compound	space group	system	functional	remark	workfunction [eV]
MoSi2-type Au$_2$Al(101) surface	I4/mmm	film thickness 12.4 Å	HISS	doubtful	4.70
GeSSe	-	As$_{\mathrm{Se}}$ in a sheet, 5.56% As substitution	hybrid DFT (HSE06)	doubtful	3.93
tetragonal CuIn$_4$(001) surface	P4/nbm	film thickness 11.5 Å	SG4	-	3.76
hexagonal Be$_2$Hf(11$\bar{2}$0) surface	P6/mmm	film thickness 3.8 Å	DFT (LDA)	-	4.34
orthorhombic V$_3$Ru(001) surface	Cmcm	film thickness 10.4 Å	vdW-DF3-opt1	-	4.80
YAuCuIn	-	thin film exposing the (110) face, thickness ≈ 10 Å, Ag substituted for the outermost Au	DFT (PBEsol)	-	3.91
Ir3Rh	-	(0001) film, about 11 Å thick, with Cu for the outermost Ir	DFT (r2SCAN)	-	4.81
trigonal Ti$_3$MoAl$_2$(10$\bar{1}$0) surface	P$\bar{3}$m1	film thickness 11.6 Å	DFT (LDA)	-	4.03
orthorhombic CaPdBi(100) surface	Pnma	film thickness 3.7 Å	r2SCAN+SOC	-	3.48
trigonal Ti$_6$In$_2$N(10$\bar{1}$0) surface	P$\bar{3}$m1	film thickness 10.2 Å	hybrid DFT (HSE06)	-	4.22
cubic BaSrPt(110) surface	F$\bar{4}$3m	film thickness 10.5 Å	HLE17	-	2.43
tetragonal La$_2$O(110) surface	P4/mmm	film thickness 5.1 Å	BLYP	-	1.17